{"compound": "bare molybdenum(110) versus amorphous SiO2, OH coverage 4.1 nm⁻²", "system": "initial uptake of bis(ethylbenzene)molybdenum after the inhibitor bis(dimethylamino)dimethylsilane (100 Pa; a layer with a one-molecule gap in each cell wherever it stays), precursor at 10 Pa", "method": "transition-state theory on r2SCAN+rVV10 (no better than guessing on published processes)", "remark": "this method missed its lab check on sticking probabilities; first steps on ideal surfaces, not a film's selectivity; one patch of a glass that a learned potential made; the slab has a lower form; this approach missed its lab check on selectivity; uptake on Mo(110) may be too high; uptake on SiO2 is rough", "log10 of the uptake rate on Mo(110) over that on SiO2 (150 °C)": 26.4, "log10 of the uptake rate on Mo(110) over that on SiO2 (250 °C)": 22.5, "log10 of the uptake rate on Mo(110) over that on SiO2 (350 °C)": 19.9}